Simulation summary

Q: What does HSE give for a germanium-for-selenium substitution (Ge_Se) (site 2 of 3) in monoclinic zirconium triselenide (P2_1/m) (substituted fraction x = 1/24) (remark: doubtful: it includes the strain energy of another functional's geometry)?
A: The substitution energy is 1.7 eV.

Q: What does GGA-PBEsol give for Sb substituting for Bi in NiBi2 (Pa-3) (1 in 16)?
A: The substitution energy is -0.3 eV.

Task: estimate the SevenNet-l3i5 (machine-learned potential) result for C substituting for Si in 1T-SiTe2 (P-3m1) (1 in 9) (remark: doubtful: it includes the strain energy of another functional's geometry).
Answer: substitution energy 3.3 eV

Q: What does LDA give for an oxygen-for-sulfur substitution (O_S) (site 2 of 6) in monoclinic ScAs3S6 (P2_1/m) (substituted fraction x = 1/24) (remark: doubtful: it includes the strain energy of another functional's geometry)?
A: The substitution energy is -0.8 eV.

Task: estimate the HSE result for a gold-for-silver substitution (Au_Ag) (site 1 of 3) in orthorhombic Ag-In compound Ag5In3 (Cmmm) (substituted fraction x = 1/20).
Answer: substitution energy -0.2 eV

Task: estimate the HSE result for a silver-for-lead substitution (Ag_Pb) in galena (lead sulfide) (Fm-3m) (substituted fraction x = 1/16) (remark: doubtful: it includes the strain energy of another functional's geometry).
Answer: substitution energy 1.8 eV

Task: estimate the r2SCAN+D3(BJ) result for Ga substituting for Zn in Cu2ZnSnO4 (Pmm2) (1 in 4).
Answer: substitution energy -0.5 eV

Q: What does r²SCAN give for a rhenium-for-hafnium substitution (Re_Hf) in NaCl-type hafnium carbide (substituted fraction x = 1/16)?
A: The substitution energy is 3.5 eV.

Task: estimate the HSE result for Co substituting for Ni in La2Ni2Ga (P4/mbm) (1 in 12).
Answer: substitution energy 1.4 eV

Task: estimate the r²SCAN result for a bismuth-for-silicon substitution (Bi_Si) (next to 1 Mo, 5 Si, 2 V and 2 W) in monoclinic V2WMoSi8 (vanadium tungsten molybdenum silicide) (P2/m) (substituted fraction x = 1/16).
Answer: substitution energy 3.5 eV

Task: estimate the LDA result for a phosphorus-for-oxygen substitution (P_O) in tetragonal CoSr2O2Br2 (I4/mmm) (substituted fraction x = 1/10) (remark: doubtful: it includes the strain energy of another functional's geometry).
Answer: substitution energy 5.4 eV

Task: estimate the GGA-PBEsol result for a magnesium-for-ruthenium substitution (Mg_Ru) in tetragonal Ru-Al compound RuAl2 (I4/mmm) (substituted fraction x = 1/9).
Answer: substitution energy 2.7 eV

Task: estimate the optB88-vdW result for a tellurium-for-iodine substitution (Te_I) in rhombohedral Na2TcI6 (sodium technetium iodide) (R-3) (substituted fraction x = 1/24) (remark: doubtful: it includes the strain energy of another functional's geometry).
Answer: substitution energy 1.2 eV

Task: estimate the r²SCAN result for Cd substituting for Hg (site 3 of 5) in Hg5ZnTe6 (P3m1) (1 in 15).
Answer: substitution energy -0.7 eV

Q: What does GGA-PBEsol give for an oxygen-for-nitrogen substitution (O_N) in tetragonal Ga4NAs2Sb (I-42m) (substituted fraction x = 1/4)?
A: The substitution energy is -1.4 eV.

Task: estimate the r²SCAN result for a rhenium-for-molybdenum substitution (Re_Mo) in trigonal Mo-Cr compound Mo2Cr (P-3m1) (substituted fraction x = 1/18).
Answer: substitution energy -0.2 eV

Task: estimate the HSE result for a chlorine-for-selenium substitution (Cl_Se) (3-fold site) in orthorhombic Sr2GeSe4 (Ama2) (substituted fraction x = 1/16).
Answer: substitution energy -0.1 eV

Q: What does r2SCAN+D3(BJ) give for a zinc-for-indium substitution (Zn_In) in monoclinic Mg2CuInSe4 (magnesium copper indium selenide) (Cm) (substituted fraction x = 1/6) (remark: doubtful: it includes the strain energy of another functional's geometry)?
A: The substitution energy is 0.2 eV.

Q: What does GGA-PBEsol give for a magnesium-for-cadmium substitution (Mg_Cd) (next to 4 S) in trigonal Zn3CdS3Se (P3m1) (substituted fraction x = 1/8)?
A: The substitution energy is -1.6 eV.

Task: estimate the r2SCAN+SOC result for a beryllium-for-gallium substitution (Be_Ga) in SC16 gallium arsenide (Pa-3) (substituted fraction x = 1/32) (remark: doubtful: it includes the strain energy of another functional's geometry).
Answer: substitution energy 0.5 eV

Q: What does MS-PBEl give for a lanthanum-for-barium substitution (La_Ba) in rhombohedral Ba2BiI (barium bismuth iodide) (R-3m) (substituted fraction x = 1/14) (remark: doubtful: it includes the strain energy of another functional's geometry)?
A: The substitution energy is 0.9 eV.

Task: estimate the r²SCAN result for a silver-for-magnesium substitution (Ag_Mg) in tetragonal Ca-Mg-Ga compound CaMgGa2 (P4/mmm) (substituted fraction x = 1/8).
Answer: substitution energy 0.6 eV

Task: estimate the HSE result for a tungsten-for-germanium substitution (W_Ge) in tetragonal germanium disulfide (I-42d) (substituted fraction x = 1/10) (remark: doubtful: it includes the strain energy of another functional's geometry).
Answer: substitution energy 1.1 eV

Task: estimate the PET-OMat-S (machine-learned potential) result for a sulfur-for-nitrogen substitution (S_N) (site 3 of 3) in α-triphosphorus pentanitride (C2/c) (substituted fraction x = 1/30).
Answer: substitution energy 2.9 eV

Task: estimate the r²SCAN result for a molybdenum-for-tantalum substitution (Mo_Ta) (site 2 of 3) in monoclinic Ta-Nb-W compound Ta2NbW3 (C2/m) (substituted fraction x = 1/12).
Answer: substitution energy -0.1 eV

Q: What does r2SCAN+D3(BJ) give for a phosphorus-for-sulfur substitution (P_S) (site 4 of 4) in trigonal PbZnS2 (lead zinc sulfide) (P3m1) (substituted fraction x = 1/16)?
A: The substitution energy is 1.3 eV.

Q: What does HSE give for Mn substituting for Sn in rock-salt SnSe (Fm-3m) (1 in 16) (remark: doubtful: it includes the strain energy of another functional's geometry)?
A: The substitution energy is -0.9 eV.

Q: What does vdW-DF-C09 give for a tin-for-aluminum substitution (Sn_Al) (site 1 of 2) in orthorhombic ordered Ga0.25Al0.75P (Pmm2) (substituted fraction x = 1/12) (remark: doubtful: it includes the strain energy of another functional's geometry)?
A: The substitution energy is 2.1 eV.

Q: What does GGA-PBEsol give for a zinc-for-indium substitution (Zn_In) in cubic Ni3InN (nickel indium nitride) (Pm-3m) (substituted fraction x = 1/8)?
A: The substitution energy is -0.2 eV.

Q: What does rVV10 give for a sulfur-for-oxygen substitution (S_O) (site 1 of 2) in monoclinic chromyl fluoride (P2_1/c) (substituted fraction x = 1/16) (remark: doubtful: a label or description may not fit the structure that was computed)?
A: The substitution energy is 2.0 eV.

Q: What does LDA give for Cu substituting for Ag (10-fold site) in SrAg8Ga4 (P-1) (1 in 16) (remark: doubtful: it includes the strain energy of another functional's geometry)?
A: The substitution energy is 0.2 eV.

Q: What does r2SCAN+D3(BJ) give for an aluminum-for-zinc substitution (Al_Zn) in monoclinic Sr2ZnO3 (strontium zinc oxide) (C2/c) (substituted fraction x = 1/4)?
A: The substitution energy is -1.8 eV.